1. low-density a-InGaZnO₄ model with ρ = 5.24 g·cm⁻³, Ga atom (bonded to 4 O; 3.03 Å from the defect) at interstitial H (charge -1; as a hydroxyl; nearest metals Zn at 2.6 Å, In at 2.7 Å, In at 2.7 Å, Ga at 3.0 Å and Ga at 3.3 Å): r²SCAN (remark: such values missed their lab check; a learned potential made the glass; metals trap two of the electrons, and in HSE06 such forms are almost never as stable as charge +1; includes a lasting rearrangement of the glass) NQCC C_Q for Ga-71 21.5 MHz, EFG asymmetry parameter η 0.59
2. Ga₂O₃ with an amorphous structure, Ga atom (bonded to 4 O; 2.54 Å from the defect) at interstitial H (charge -1; as H on metal; nearest metals Ga at 1.6 Å, Ga at 2.5 Å, Ga at 2.6 Å, Ga at 2.8 Å and Ga at 3.7 Å): HSE06 on r²SCAN geometries (remark: such values missed their lab check; a learned potential made the glass; usually not the lowest form at this charge; includes a lasting rearrangement of the glass) NQCC C_Q for Ga-71 20.9 MHz